Relaxed structures from a DFT study of Sn on Zn's site in ZnTe (F-43m)

They can include metastable forms and reference structures, such as a clean host or a free molecule. Learned potentials proposed many of the starting structures, and made any amorphous part.

A periodic cell (SnTe128Zn127, charge +2), relaxed in r2SCAN:
256
Lattice="-12.2286 12.2286 12.2286 12.2286 -12.2286 12.2286 12.2286 12.2286 -12.2286" pbc="T T T"
Zn 12.151 9.096 -9.097
Zn 9.096 12.151 -9.097
Te 7.637 7.637 -7.637
Te 13.766 7.634 -7.634
Te 10.696 10.696 -7.613
Te 7.633 13.766 -7.634
Zn 6.106 6.107 -6.107
Zn 12.217 6.102 -6.102
Zn 9.149 9.15 -6.086
Zn 6.102 12.218 -6.102
Te 7.644 4.585 -4.585
Te 13.757 4.585 -4.585
Te 4.584 7.644 -4.585
Te 10.7 7.639 -4.579
Te 7.638 10.7 -4.579
Te 4.584 13.758 -4.585
Zn 6.133 3.055 -3.055
Zn 12.226 3.057 -3.057
Zn 18.314 3.079 -3.079
Zn 3.054 6.133 -3.055
Zn 15.277 6.119 -3.058
Zn 3.056 12.226 -3.057
Zn 6.119 15.278 -3.058
Zn 3.078 18.314 -3.079
Zn 9.17 6.109 -3.05
Zn 6.109 9.17 -3.05
Zn 12.224 9.168 -3.046
Zn 9.168 12.224 -3.046
Te 1.612 1.613 -1.613
Te 7.654 1.53 -1.53
Te 13.753 1.529 -1.529
Te 19.841 1.532 -1.532
Te 4.594 4.595 -1.538
Te 10.702 4.586 -1.528
Te 16.807 4.59 -1.529
Te 7.643 7.644 -1.529
Te 13.756 7.643 -1.527
Te 1.53 7.655 -1.53
Te 4.585 10.702 -1.528
Te 10.699 10.699 -1.525
Te 1.529 13.754 -1.529
Te 7.642 13.757 -1.526
Te 4.589 16.807 -1.528
Te 1.532 19.841 -1.532
Sn 0 0 -0.001
Zn 6.154 0 0
Zn 12.228 0 0
Zn 18.302 0 0
Zn 9.182 3.06 0.004
Zn 15.274 3.06 -0.005
Zn 6.126 6.126 0.011
Zn 12.228 6.114 0
Zn -0.001 6.155 0
Zn 3.06 9.183 0.004
Zn 9.171 9.172 0.002
Zn -0.001 12.229 0
Zn 6.114 12.229 0
Zn 3.06 15.274 -0.005
Zn -0.001 18.303 0
Zn 3.132 3.132 0.077
Te 7.654 -1.53 1.53
Te 13.753 -1.529 1.529
Te 19.841 -1.532 1.532
Te 4.616 1.532 1.532
Te 10.703 1.529 1.529
Te 16.802 1.53 1.53
Te 1.532 4.616 1.532
Te 7.649 4.59 1.528
Te 13.754 4.586 1.528
Te 10.7 7.643 1.526
Te -1.531 7.655 1.53
Te 4.589 7.65 1.528
Te 1.529 10.703 1.529
Te 7.642 10.701 1.526
Te -1.53 13.754 1.529
Te 4.585 13.755 1.528
Te 1.53 16.802 1.53
Te -1.533 19.841 1.532
Te 1.612 -1.613 1.613
Te -1.613 1.613 1.613
Zn 15.286 6.109 3.049
Zn 12.233 9.168 3.046
Zn 9.168 12.233 3.046
Zn 6.109 15.287 3.049
Zn 6.133 -3.055 3.055
Zn 12.226 -3.057 3.057
Zn 18.314 -3.079 3.079
Zn 9.182 0.004 3.06
Zn 15.274 -0.005 3.06
Zn 3.132 0.077 3.132
Zn 0.077 3.132 3.132
Zn 6.142 3.079 3.079
Zn 12.23 3.057 3.057
Zn 18.323 3.055 3.055
Zn -3.055 6.133 3.055
Zn 3.078 6.143 3.079
Zn 9.179 6.119 3.058
Zn 0.004 9.183 3.06
Zn 6.119 9.179 3.058
Zn -3.058 12.226 3.057
Zn 3.056 12.231 3.057
Zn -0.005 15.274 3.06
Zn -3.079 18.314 3.079
Zn 3.054 18.324 3.055
Te 7.643 -4.585 4.585
Te 13.757 -4.585 4.585
Te 4.594 -1.538 4.595
Te 10.702 -1.528 4.586
Te 16.807 -1.528 4.59
Te 1.532 1.532 4.616
Te 7.649 1.528 4.59
Te 13.754 1.528 4.586
Te -1.538 4.595 4.595
Te 4.591 4.591 4.591
Te 10.699 4.585 4.585
Te 16.813 4.585 4.585
Te -4.586 7.644 4.585
Te 7.643 7.644 4.584
Te 13.756 7.639 4.578
Te 1.528 7.65 4.59
Te -1.529 10.702 4.586
Te 4.584 10.7 4.585
Te 10.698 10.698 4.574
Te -4.586 13.757 4.585
Te 1.527 13.755 4.586
Te 7.638 13.757 4.578
Te -1.529 16.807 4.59
Te 4.584 16.813 4.585
Zn 6.106 -6.107 6.107
Zn 12.217 -6.102 6.102
Zn 3.054 -3.055 6.133
Zn 15.277 -3.058 6.119
Zn 9.17 -3.049 6.109
Zn 6.126 0.011 6.126
Zn 12.228 0 6.114
Zn 15.286 3.049 6.109
Zn -3.055 3.055 6.133
Zn 3.078 3.079 6.143
Zn 9.179 3.058 6.119
Zn -6.107 6.107 6.107
Zn 0.01 6.126 6.126
Zn 6.121 6.122 6.122
Zn 12.239 6.102 6.102
Zn -3.05 9.17 6.109
Zn 3.058 9.179 6.119
Zn 9.173 9.174 6.095
Zn -6.103 12.218 6.102
Zn -0.001 12.229 6.114
Zn 6.102 12.239 6.102
Zn -3.059 15.278 6.119
Zn 3.049 15.287 6.109
Zn -0.001 0 6.155
Te 7.637 -7.637 7.637
Te 13.766 -7.634 7.634
Te 4.584 -4.585 7.644
Te 10.7 -4.579 7.639
Te 7.643 -1.529 7.644
Te 13.756 -1.526 7.643
Te 4.589 1.528 7.65
Te 10.7 1.526 7.643
Te -4.586 4.585 7.644
Te 7.643 4.585 7.644
Te 13.756 4.579 7.639
Te -7.638 7.637 7.637
Te -1.53 7.644 7.644
Te 4.584 7.644 7.644
Te 10.69 7.634 7.634
Te -4.579 10.7 7.639
Te 1.526 10.701 7.643
Te 7.633 10.691 7.634
Te -7.634 13.767 7.634
Te -1.527 13.757 7.643
Te 4.578 13.757 7.639
Te 1.53 -1.53 7.655
Te -1.531 1.53 7.655
Te 1.528 4.59 7.65
Zn 12.151 -9.096 9.096
Zn 9.149 -6.086 9.15
Zn -6.086 9.15 9.15
Zn 12.306 9.096 9.096
Zn -9.097 12.151 9.096
Zn 9.096 12.306 9.096
Zn 6.109 -3.05 9.17
Zn 12.224 -3.046 9.168
Zn 3.06 0.004 9.183
Zn 9.171 0.002 9.172
Zn 12.233 3.046 9.168
Zn 0.004 3.06 9.183
Zn 6.119 3.058 9.179
Zn -3.05 6.109 9.17
Zn 3.058 6.119 9.179
Zn 9.173 6.095 9.174
Zn 0.002 9.172 9.172
Zn 6.095 9.174 9.174
Zn -3.046 12.224 9.168
Zn 3.045 12.233 9.168
Te 10.615 10.616 10.616
Te 10.696 -7.613 10.696
Te 7.638 -4.579 10.7
Te 4.585 -1.528 10.702
Te 10.699 -1.525 10.699
Te 1.529 1.529 10.703
Te 7.642 1.526 10.701
Te -1.529 4.586 10.702
Te 4.584 4.585 10.7
Te 10.698 4.574 10.698
Te -4.579 7.639 10.7
Te 1.526 7.643 10.701
Te 7.633 7.634 10.691
Te -7.613 10.696 10.696
Te -1.526 10.699 10.699
Te 4.573 10.698 10.698
Zn 9.096 -9.097 12.151
Zn 6.102 -6.102 12.218
Zn 3.056 -3.057 12.226
Zn 9.168 -3.046 12.224
Zn -0.001 0 12.229
Zn 6.114 0 12.229
Zn 9.168 3.046 12.233
Zn -3.058 3.057 12.226
Zn 3.056 3.057 12.231
Zn -6.103 6.102 12.218
Zn -0.001 6.114 12.229
Zn 6.102 6.102 12.239
Zn -9.097 9.096 12.151
Zn -3.046 9.168 12.224
Zn 3.045 9.168 12.233
Zn 9.096 9.096 12.306
Te 7.633 -7.634 13.766
Te 4.584 -4.585 13.757
Te 1.529 -1.529 13.754
Te 7.642 -1.527 13.756
Te -1.53 1.529 13.754
Te 4.585 1.528 13.755
Te -4.586 4.585 13.757
Te 1.527 4.586 13.755
Te 7.638 4.579 13.757
Te -7.635 7.634 13.766
Te -1.527 7.643 13.757
Te 4.578 7.639 13.757
Zn 6.119 -3.058 15.278
Zn 3.06 -0.005 15.274
Zn 6.109 3.049 15.287
Zn -0.005 3.06 15.274
Zn -3.059 6.119 15.278
Zn 3.049 6.109 15.287
Te 4.589 -1.528 16.807
Te 1.53 1.53 16.802
Te -1.529 4.59 16.807
Te 4.584 4.585 16.813
Zn 3.078 -3.079 18.314
Zn -0.001 0 18.303
Zn -3.079 3.079 18.314
Zn 3.054 3.055 18.324
Te 1.532 -1.532 19.841
Te -1.533 1.532 19.841

A periodic cell (SnTe128Zn127, charge +1, net moment 1 μB), relaxed in r2SCAN:
256
Lattice="-12.2286 12.2286 12.2286 12.2286 -12.2286 12.2286 12.2286 12.2286 -12.2286" pbc="T T T"
Zn 12.226 9.176 -9.17
Zn 9.171 12.228 -9.171
Te 7.641 7.653 -7.632
Te 10.699 10.701 -7.642
Te 7.643 13.756 -7.642
Zn 6.118 6.113 -6.113
Zn 12.226 6.115 -6.109
Zn 9.173 9.178 -6.108
Zn 15.27 9.169 -6.117
Zn 6.118 12.226 -6.116
Zn 12.223 12.23 -6.116
Zn 9.168 15.279 -6.108
Te 7.644 4.585 -4.585
Te 4.589 7.64 -4.585
Te 10.699 7.643 -4.584
Te 16.783 7.612 -4.596
Te 7.642 10.702 -4.583
Te 13.752 10.699 -4.587
Te 4.59 13.758 -4.587
Te 10.699 13.755 -4.583
Zn 3.079 6.092 -3.064
Zn 9.171 6.114 -3.057
Zn 15.263 6.092 -3.05
Zn 6.118 9.17 -3.059
Zn 12.223 9.17 -3.055
Zn 3.077 12.228 -3.057
Zn 9.171 12.228 -3.057
Zn 6.118 15.287 -3.055
Zn 3.079 18.365 -3.05
Te 7.645 1.526 -1.528
Te 13.756 1.527 -1.529
Te 19.873 1.528 -1.531
Te 4.596 4.575 -1.527
Te 10.698 4.585 -1.529
Te 16.811 4.581 -1.529
Te 1.559 7.612 -1.519
Te 7.643 7.643 -1.53
Te 13.752 7.64 -1.529
Te 4.59 10.698 -1.527
Te 10.699 10.702 -1.531
Te 1.543 13.76 -1.526
Te 7.642 13.755 -1.531
Te 4.589 16.817 -1.529
Te 1.53 19.876 -1.529
Zn 3.056 3.055 -0.005
Zn 9.169 3.059 -0.005
Zn 15.284 3.052 -0.001
Zn 21.397 3.052 0.002
Zn 0.002 6.099 0.003
Zn 6.115 6.115 -0.005
Zn 12.223 6.113 -0.001
Zn 18.331 6.099 0.011
Zn 3.072 9.169 0.003
Zn 9.168 9.178 -0.006
Zn 15.27 9.16 0.011
Zn 6.118 12.23 0.002
Zn 12.223 12.226 0.002
Zn 3.072 15.297 0.011
Zn 9.173 15.279 -0.006
Zn 0.01 18.358 0.011
Zn 0.071 12.267 0.072
Te 19.872 -1.528 1.528
Te 4.583 1.528 1.524
Te 10.701 1.53 1.524
Te 16.824 1.529 1.518
Te 22.927 1.528 1.528
Te 1.531 4.58 1.532
Te 7.643 4.588 1.524
Te 13.759 4.589 1.523
Te 19.871 4.581 1.531
Te 4.591 7.64 1.532
Te 16.812 7.641 1.53
Te 10.7 7.653 1.518
Te 7.643 10.701 1.528
Te 13.752 10.7 1.531
Te -1.527 13.76 1.544
Te 4.589 13.756 1.531
Te 10.699 13.756 1.528
Te 1.529 16.816 1.53
Te 7.641 16.804 1.518
Te -1.53 19.876 1.531
Te 4.582 19.868 1.523
Te 1.517 22.927 1.518
Te -1.519 7.612 1.56
Te 1.559 10.69 1.56
Zn 3.034 0.007 3.035
Zn 9.171 0 3.037
Zn 15.307 -0.007 3.035
Zn 6.103 3.068 3.042
Zn 12.23 3.059 3.042
Zn 9.164 6.136 3.035
Zn 18.347 -3.056 3.056
Zn -0.005 3.055 3.056
Zn 18.344 3.052 3.058
Zn -3.065 6.092 3.08
Zn 3.054 6.116 3.055
Zn 15.283 6.112 3.06
Zn 0.002 9.169 3.073
Zn 6.115 9.176 3.056
Zn 12.223 9.173 3.058
Zn -3.058 12.228 3.078
Zn 3.079 12.235 3.08
Zn 9.171 12.228 3.057
Zn 0.01 15.296 3.073
Zn 6.118 15.284 3.058
Zn 3.059 18.345 3.06
Zn -3.051 18.365 3.08
Te 4.554 -1.539 4.555
Te 10.702 -1.531 4.571
Te 16.818 -1.528 4.584
Te 1.524 1.528 4.584
Te 7.64 1.531 4.57
Te 13.787 1.538 4.555
Te -1.528 4.575 4.597
Te 4.583 4.587 4.584
Te 10.709 4.616 4.555
Te 16.819 4.588 4.583
Te -4.586 7.64 4.59
Te 1.531 7.64 4.592
Te 7.643 7.647 4.584
Te 13.759 7.648 4.583
Te -1.528 10.698 4.591
Te 4.596 10.699 4.597
Te 10.698 10.701 4.586
Te -4.588 13.758 4.591
Te 1.53 13.756 4.59
Te 7.644 13.756 4.586
Te -1.53 16.816 4.59
Te 4.582 16.808 4.583
Te 1.522 19.868 4.583
Zn 9.209 -3.128 6.044
Zn 6.042 0.038 6.043
Zn 12.299 -0.039 6.043
Zn 9.132 3.128 6.043
Zn 15.3 -3.068 6.104
Zn 3.041 3.068 6.104
Zn 15.3 3.059 6.112
Zn -6.113 6.113 6.119
Zn -0.005 6.115 6.116
Zn 6.103 6.129 6.104
Zn 12.23 6.129 6.112
Zn -3.06 9.17 6.119
Zn 3.056 9.176 6.116
Zn 9.169 9.176 6.113
Zn -6.117 12.226 6.119
Zn 0.001 12.23 6.119
Zn 6.12 12.231 6.121
Zn 12.222 12.226 6.121
Zn -3.056 15.287 6.119
Zn 3.057 15.284 6.119
Zn 9.173 15.281 6.113
Zn 6.111 18.327 6.112
Te 7.491 -1.679 7.493
Te 10.85 1.679 7.493
Te 10.702 -4.601 7.641
Te 13.772 -1.531 7.641
Te 4.57 1.531 7.641
Te -4.586 4.585 7.644
Te 1.524 4.588 7.644
Te 7.64 4.601 7.641
Te 13.787 4.616 7.633
Te -1.531 7.643 7.644
Te 4.583 7.647 7.644
Te 10.701 7.648 7.642
Te -7.633 7.653 7.642
Te -4.584 10.702 7.643
Te 1.527 10.701 7.644
Te 7.645 10.7 7.645
Te -7.643 13.756 7.644
Te -1.532 13.755 7.643
Te 4.586 13.756 7.644
Te 10.697 13.757 7.645
Te 1.517 16.804 7.642
Te 7.641 16.809 7.642
Zn 12.299 -3.129 9.133
Zn 6.042 3.128 9.133
Zn 9.171 -6.135 9.172
Zn 6.042 -3.129 9.21
Zn 3.036 0 9.172
Sn 9.171 -0.001 9.172
Zn -0.006 3.059 9.17
Zn 12.299 3.128 9.21
Zn -3.058 6.114 9.172
Zn 3.034 6.136 9.165
Zn 9.171 6.135 9.172
Zn -6.109 9.178 9.174
Zn -0.007 9.178 9.169
Zn 6.112 9.176 9.17
Zn 12.23 9.176 9.174
Zn -9.172 12.228 9.172
Zn -3.058 12.228 9.172
Zn 3.057 12.228 9.172
Zn 9.171 12.228 9.172
Zn -6.109 15.279 9.169
Zn -0.007 15.279 9.174
Zn 6.112 15.281 9.174
Te 13.756 -10.701 10.699
Te 10.701 -7.648 10.702
Te 7.64 -4.601 10.703
Te 4.57 -1.531 10.703
Te 1.523 1.53 10.702
Te -1.53 4.585 10.699
Te 4.554 4.616 10.71
Te 10.702 4.601 10.703
Te -4.585 7.643 10.7
Te 7.641 7.648 10.702
Te 1.517 7.653 10.701
Te -7.643 10.701 10.7
Te -1.532 10.702 10.7
Te 4.586 10.7 10.699
Te 10.697 10.7 10.698
Te 10.85 -1.68 10.851
Te 7.492 1.679 10.85
Zn 3.041 3.059 12.231
Zn -6.11 6.115 12.227
Zn -0.002 6.113 12.224
Zn 6.111 6.129 12.231
Zn -9.171 9.176 12.227
Zn -3.056 9.17 12.224
Zn 3.057 9.173 12.224
Zn 9.173 9.176 12.23
Zn -6.117 12.23 12.224
Zn 0.001 12.227 12.224
Zn 6.12 12.226 12.222
Zn 12.222 12.231 12.222
Zn 9.132 -3.129 12.3
Zn 6.043 -0.039 12.3
Zn 9.209 3.128 12.3
Te 7.64 -1.531 13.773
Te 4.555 1.538 13.788
Te 1.522 4.588 13.76
Te 7.632 4.616 13.788
Te -1.53 7.64 13.753
Te 4.582 7.648 13.76
Te -4.588 10.699 13.752
Te 1.53 10.7 13.753
Zn 6.103 -3.068 15.301
Zn 3.034 -0.007 15.308
Zn -0.002 3.052 15.285
Zn 6.111 3.059 15.301
Zn -3.051 6.092 15.264
Zn 3.059 6.112 15.284
Zn -6.118 9.169 15.271
Zn 0.01 9.16 15.271
Te 4.583 -1.528 16.819
Te 1.517 1.529 16.825
Te -1.53 4.581 16.812
Te 4.582 4.588 16.82
Te -4.596 7.612 16.784
Te 1.529 7.641 16.813
Zn 3.056 -3.056 18.348
Zn 3.057 3.052 18.345
Zn 0.01 6.099 18.332
Te 1.527 -1.528 19.873
Te 1.53 4.581 19.872
Zn 0.001 3.052 21.398

A periodic cell (SnTe128Zn127), relaxed in r2SCAN:
256
Lattice="-12.2286 12.2286 12.2286 12.2286 -12.2286 12.2286 12.2286 12.2286 -12.2286" pbc="T T T"
Zn 12.228 9.17 -9.171
Zn 9.171 12.229 -9.171
Te 13.755 7.641 -7.641
Te 10.701 10.7 -7.645
Te 7.641 13.755 -7.642
Zn 12.221 6.125 -6.107
Zn 9.168 9.175 -6.116
Zn 15.285 9.17 -6.114
Zn 6.114 12.229 -6.112
Te 7.633 4.592 -4.579
Te 10.693 7.653 -4.579
Te 7.644 10.701 -4.587
Te 4.586 13.759 -4.584
Te 13.746 4.638 -4.533
Zn 6.11 3.055 -3.055
Zn 18.344 3.059 -3.053
Zn 9.168 6.117 -3.054
Zn 6.115 9.17 -3.061
Zn 12.23 9.175 -3.054
Zn 9.205 12.226 -3.091
Zn 6.121 15.293 -3.067
Zn 12.221 3.064 -3.046
Zn 15.288 6.148 -3.023
Te 7.695 13.768 -1.581
Te 4.595 16.867 -1.581
Te 1.53 1.53 -1.527
Te 7.621 1.53 -1.507
Te 13.755 1.53 -1.53
Te 19.872 1.528 -1.526
Te 4.584 4.584 -1.53
Te 10.693 4.592 -1.519
Te 16.813 4.587 -1.526
Te 7.64 7.645 -1.526
Te 13.755 7.664 -1.507
Te 4.587 10.699 -1.531
Te 10.701 10.701 -1.53
Te 1.529 19.874 -1.53
Zn 3.062 9.1 -0.072
Zn 6.185 12.224 -0.071
Zn 3.051 15.358 -0.071
Zn 0.013 0.003 0.014
Zn 6.1 -0.003 0.014
Zn 12.228 0.001 -0.002
Zn 18.343 0 -0.002
Zn 3.056 3.059 0
Zn 9.168 3.055 0.004
Zn 15.285 3.057 -0.002
Zn 21.397 3.054 0.002
Zn 6.115 6.111 -0.001
Zn 12.23 6.117 0.004
Zn 18.338 6.112 0.002
Zn 9.175 9.17 -0.001
Te 1.318 10.49 1.319
Te 4.795 13.968 1.319
Te 1.534 -1.532 1.535
Te 7.641 -1.529 1.531
Te 13.762 -1.523 1.525
Te 19.87 -1.526 1.528
Te -1.528 1.53 1.531
Te 4.579 1.532 1.535
Te 10.701 1.526 1.528
Te 16.808 1.523 1.525
Te 1.527 4.588 1.527
Te 7.644 4.584 1.53
Te 13.759 4.585 1.528
Te 19.85 4.565 1.527
Te 4.587 7.64 1.527
Te 10.701 7.642 1.53
Te 7.645 10.699 1.527
Te 1.526 16.818 1.527
Te -1.531 19.874 1.53
Zn 6.114 -3.059 3.057
Zn 12.241 -3.044 3.061
Zn 18.329 -3.044 3.054
Zn 3.057 0 3.057
Zn 9.171 0 3.058
Zn 15.285 0 3.058
Zn 12.241 3.044 3.054
Zn 18.329 3.044 3.061
Zn -0.001 3.059 3.057
Zn 6.114 3.059 3.058
Zn 3.057 6.112 3.057
Zn 9.205 6.081 3.055
Zn 15.285 6.114 3.057
Zn -0.072 9.1 3.063
Zn 6.185 9.1 3.052
Zn 12.226 9.171 3.058
Sn 3.057 12.229 3.057
Zn 9.174 12.229 3.057
Zn -0.072 15.358 3.052
Zn 6.185 15.358 3.063
Zn 3.057 18.346 3.058
Te 7.644 -4.584 4.585
Te 13.759 -4.584 4.587
Te 19.85 -4.564 4.588
Te 4.579 -1.532 4.58
Te 10.701 -1.526 4.587
Te 16.808 -1.523 4.59
Te 1.534 1.532 4.58
Te 7.641 1.53 4.584
Te 13.762 1.523 4.59
Te -1.531 4.584 4.585
Te 4.586 4.588 4.587
Te 10.72 4.565 4.588
Te 16.811 4.585 4.587
Te 1.526 7.64 4.588
Te 7.695 7.59 4.596
Te 13.756 7.644 4.584
Te -1.532 10.699 4.588
Te 10.698 10.699 4.587
Te -4.585 13.759 4.587
Te 7.645 13.759 4.588
Te 4.587 16.818 4.588
Te -1.582 16.867 4.596
Te 4.795 10.49 4.796
Te 1.318 13.967 4.796
Zn 6.115 -6.11 6.116
Zn 18.339 -6.112 6.113
Zn 9.168 -3.055 6.111
Zn 15.285 -3.057 6.117
Zn 0.013 -0.003 6.101
Zn 6.1 0.003 6.101
Zn 12.228 0 6.117
Zn -3.055 3.055 6.111
Zn 3.057 3.059 6.115
Zn 9.173 3.054 6.113
Zn 15.286 3.058 6.117
Zn -0.002 6.111 6.116
Zn 6.121 6.104 6.122
Zn 12.232 6.112 6.113
Zn -3.062 9.17 6.116
Zn 9.181 9.165 6.122
Zn -6.113 12.229 6.115
Zn 12.226 12.228 6.115
Zn -3.068 15.293 6.122
Zn 3.051 9.1 6.186
Zn -0.072 12.224 6.186
Zn 6.185 12.234 6.186
Zn 3.062 15.358 6.186
Te 4.584 -4.584 7.645
Te 10.693 -4.592 7.634
Te 16.813 -4.587 7.641
Te 1.53 -1.529 7.642
Te 7.621 -1.53 7.622
Te 13.755 -1.53 7.645
Te -1.508 1.531 7.622
Te 4.583 1.53 7.642
Te 10.698 1.528 7.641
Te -4.58 4.592 7.634
Te 1.529 4.584 7.645
Te 7.648 4.576 7.649
Te 13.757 4.587 7.641
Te -1.527 7.645 7.641
Te 10.709 7.637 7.649
Te -4.588 10.701 7.644
Te 1.526 10.699 7.646
Te -7.643 13.755 7.642
Te 4.587 13.759 7.646
Te 7.64 16.813 7.641
Te 4.595 7.591 7.696
Te 7.695 10.69 7.696
Te -1.582 13.767 7.696
Zn 15.288 -6.148 9.138
Zn 9.137 0.003 9.138
Zn 15.282 6.148 9.138
Zn 9.168 -6.117 9.169
Zn 6.11 -3.055 9.169
Zn 12.221 -3.064 9.161
Zn 3.056 0 9.172
Zn 15.285 0 9.169
Zn 0.003 3.055 9.169
Zn 6.112 3.054 9.174
Zn 12.227 3.059 9.168
Zn -3.055 6.117 9.169
Zn 3.054 6.081 9.206
Zn 9.173 6.112 9.174
Zn -6.117 9.175 9.169
Zn -0.002 9.17 9.176
Zn 6.121 9.165 9.182
Zn 12.232 9.174 9.174
Zn -9.172 12.229 9.172
Zn -3.092 12.226 9.206
Zn 3.057 12.229 9.175
Zn 9.205 12.232 9.206
Te 13.746 -4.638 10.648
Te 10.647 -1.538 10.648
Te 10.693 -7.652 10.694
Te 7.633 -4.592 10.694
Te 4.586 -1.526 10.702
Te 1.527 1.527 10.702
Te 7.64 1.528 10.699
Te 13.755 1.53 10.697
Te -1.52 4.592 10.694
Te 4.587 4.565 10.722
Te 10.701 4.584 10.702
Te 1.529 7.642 10.702
Te 7.648 7.637 10.71
Te -4.58 7.653 10.694
Te -7.646 10.699 10.702
Te -1.531 10.701 10.702
Te 4.587 10.699 10.699
Te 10.721 10.698 10.721
Zn 12.221 -6.125 12.222
Zn 9.16 -3.064 12.222
Zn 3.06 -3.044 12.242
Zn -0.003 0.001 12.229
Zn 6.116 0 12.229
Zn 12.156 0.005 12.157
Zn 3.053 3.044 12.242
Zn -3.047 3.064 12.222
Zn 9.167 3.059 12.228
Zn -6.108 6.125 12.222
Zn 0.003 6.117 12.231
Zn 6.112 6.112 12.233
Zn 12.227 6.118 12.228
Zn -9.172 9.17 12.229
Zn -3.055 9.175 12.231
Zn 3.057 9.171 12.227
Zn 9.173 9.174 12.233
Te 10.647 -4.638 13.747
Te -4.534 4.639 13.747
Te 4.586 -4.584 13.76
Te 1.524 -1.523 13.763
Te 7.644 -1.53 13.756
Te -1.531 1.53 13.756
Te 4.589 1.523 13.763
Te 10.696 1.53 13.756
Te 1.527 4.585 13.76
Te 7.64 4.587 13.758
Te -7.642 7.641 13.756
Te 4.583 7.644 13.757
Te -1.508 7.664 13.756
Zn 9.137 -6.148 15.289
Zn 6.116 -3.057 15.286
Zn 3.057 0 15.286
Zn 9.168 0 15.286
Zn -0.003 3.058 15.286
Zn 6.116 3.058 15.287
Zn -3.024 6.148 15.289
Zn 3.057 6.115 15.286
Zn 9.137 6.148 15.283
Te 7.64 -4.587 16.814
Te 4.589 -1.523 16.809
Te 1.524 1.523 16.809
Te -1.527 4.587 16.814
Te 4.586 4.585 16.812
Zn 6.112 -6.112 18.339
Zn 3.053 -3.044 18.33
Zn 3.06 3.044 18.33
Zn -3.054 3.059 18.345
Zn 0.001 6.112 18.339
Te 4.587 -4.564 19.851
Te 1.527 -1.526 19.871
Te -1.527 1.528 19.873
Te 1.526 4.565 19.851
Zn 0.001 3.054 21.398
